DFT results

Q: What does MACE-MPA-0 (machine-learned potential) give for In₃Sn (I4/mmm) (remark: doubtful: the cell and its end members may not have kept one structure)?
A: The mixing enthalpy (reference states: In and Sn, both in space group I4/mmm) is -1.655 meV atom⁻¹.

Q: What does GGA-PBEsol give for O substituting for H (1-fold site) in LiAlH4 (Cmm2) (under +0.75% of biaxial strain in the (110) plane, 12.5% O)?
A: The mean dopant–nearest-neighbour distance is 1.788 angstrom and the relative change in volume per atom is -5.919 %.

Q: What does r²SCAN give for ordered Al₀.₇₅In₀.₂₅P₀.₅Sb₀.₅ (010) (Cm) (t_film = 4.2 Å)?
A: The ionization potential is 5.63 eV.

Q: What does GGA-PBE give for ZrSSe (110) (Imma) (t_film = 10.7 Å)?
A: The ionization potential is 5.80 eV.

Task: estimate the GGA-PBE result for a neutral Al-on-In antisite defect (Al_In) (site 2 of 5) in In₅AlN₆ (P3m1) (36-atom simulation cell, with respect to the elemental phases).
Answer: defect formation enthalpy ΔHf -2.76 eV

Q: What does GGA-PBE give for B2 ZrRu (110) (Pm3̄m) (t_film = 13.7 Å)?
A: The work function is 4.25 eV.

Task: estimate the HSE03 result for ScGaAlN3 (P3m1).
Answer: computed minimum direct band gap 3.557 eV

Task: estimate the GGA-PBE result for a neutral Cd-on-Mg antisite defect (Cd_Mg) (site 2 of 3) in ordered Mg₀.₇₅Cd₀.₁₂₅Zn₀.₁₂₅O (P4/mmm) (32 atoms per supercell).
Answer: computed largest energy gap near the Fermi level 1.112 eV and computed HOMO-LUMO energy gap ΔEHL 1.112 eV

Q: What does MACE-MPA-0 (machine-learned potential) give for the (0001) surface of MnFe2Ni9 (P-3m1) (12.1 Å film)?
A: The surface formation energy is 2.52 J/m².

Q: What does GGA-PBEsol give for NaCl-type magnesium telluride (110) (t_film = 16.7 Å)?
A: The ionization potential is 4.72 eV.

Task: estimate the GGA-PBE result for a neutral Mn vacancy (V_Mn) in LaMnSi (P4/nmm) (24 atoms per supercell).
Answer: mean outward NN displacement Δr around the defect -0.252 angstrom and largest host-atom relaxation distance 0.357 angstrom

Task: estimate the GGA-PBE result for the (100) surface of Mn2FeGe (Ama2) (6.2 Å film).
Answer: surface formation energy 1.82 J/m²

Q: What does PBE+D3(BJ) give for ZrTi₂SnTe₈ (P2/m)?
A: The DOS near EF (about ±0.4 eV) is 0.515 states/eV per atom.

Q: What does HSE give for Sn substituting for Sb (site 2 of 3) in a sheet of BiSb3S3Te3 (1 in 6) (remark: doubtful)?
A: The work function is 5.07 eV.

Q: What does optB88-vdW give for Al₃PAs₂ (112̄0) (P3m1) (t_film = 8.0 Å)?
A: The CBM depth below vacuum is 4.37 eV.

Q: What does MS2 give for boron nitride (BN) (P6̄m2) (remark: doubtful)?
A: The direction-averaged hole mass mh (harmonic mean) is 0.941 m_0.